compound	case	functional	remark	result
RhO(CH₂CHCHCH₂)* on Rh(211)	-	rev-vdW-DF2	-	adsorbate net charge from Bader charge analysis -0.70 e; ΔΦ_ads at an area of 1.07 nm² per adsorbate -0.42 eV; largest harmonic frequency of the adsorbed species 3043 cm^-1
SiH₃SiH₂ bound to the Si-terminated (210) face of HfSi (unit cell with b < c < a)	-	rev-vdW-DF2	-	adsorbate net charge from Bader charge analysis -0.79 e; ΔΦ_ads at an area of 1.07 nm² per adsorbate 0.14 eV; largest harmonic frequency of the adsorbed species 2119 cm^-1
Ru(EtCp)(dmpd) adsorbed on Ru(10-15) precovered with 11.8 H per nm²	1.69 nm² cell, dmpd: 2,4-dimethylpentadienyl	rev-vdW-DF2	-	adsorbate net charge from Bader charge analysis 0.11 e; ΔΦ_ads -1.36 eV; largest harmonic frequency of the adsorbed species 3145 cm^-1
atomic H adsorbed on 4H-SiC(000-1), with one H on each top C atom	coverage 1.02 per nm²	r2SCAN+rVV10	-	Q_Bader(adsorbate), net -0.01 e; change in vacuum level on adsorption 0.07 eV; unsigned net spin moment of the adsorbate by Hirshfeld population analysis 0.86 Bohr magnetons
EtNH2 adsorbed on bare CoSi2(111), ending in a Si-Co-Si trilayer	molecularly adsorbed at 0.91 per nm²	r2SCAN+rVV10	-	Q_Bader(adsorbate), net 0.00 e; change in work function on adsorption (ΔΦ) -1.32 eV
NbF₅(ads) on clean Cu(111)	molecularly adsorbed at 1.14 per nm²	r2SCAN+rVV10	-	Q_Bader(adsorbate), net -0.27 e; change in work function on adsorption (ΔΦ) 0.23 eV
Mo–(cyclic CCHCHCHCH) fragment on the Mo(321) surface	-	rev-vdW-DF2	-	adsorbate net charge from Bader charge analysis -1.26 e; ΔΦ_ads at an area of 1.11 nm² per adsorbate -0.40 eV; largest harmonic frequency of the adsorbed species 3060 cm^-1
CH₃N(CH₂)CCHN(CH₂)CH₂ on δ-Ni₂Si(100), Ni-terminated, in the b < a < c axis setting	-	rev-vdW-DF2	-	adsorbate net charge from Bader charge analysis -0.45 e; ΔΦ_ads at an area of 1.05 nm² per adsorbate -1.03 eV; largest harmonic frequency of the adsorbed species 3081 cm^-1
NHCH₂CH₂N on Al/Ni-terminated NiAl(110)	-	rev-vdW-DF2	-	adsorbate net charge from Bader charge analysis -1.97 e; ΔΦ_ads at an area of 0.94 nm² per adsorbate -0.76 eV; largest harmonic frequency of the adsorbed species 3340 cm^-1
SiH₃SiH₂ adsorbed on a (111) iridium surface already carrying 3.1 acetylacetonate groups per square nanometer	1.61 nm² cell, acac: acetylacetonate	rev-vdW-DF2	the layer rearranges into a higher form than its reference, and a lower one may exist; the layer has a lower arrangement that the search missed; the search may have missed a lower arrangement of the layer	adsorbate net charge from Bader charge analysis 0.61 e; ΔΦ_ads 0.13 eV; largest harmonic frequency of the adsorbed species 2214 cm^-1
adsorbed Mo(CO)₆ on Si(111):CH₃ with every surface Si site bearing one CH₃	molecularly adsorbed at 0.87 per nm²	r2SCAN+rVV10	-	Q_Bader(adsorbate), net -0.02 e; change in vacuum level on adsorption -0.02 eV
CHF₃ on m-HfO₂(-111) bearing 2.3 singly coordinated OH, 2.3 bridging OH and 2.3 molecular H₂O per nm²	molecularly adsorbed at 0.76 per nm²	r2SCAN+rVV10	-	Q_Bader(adsorbate), net -0.02 e; change in vacuum level on adsorption -0.02 eV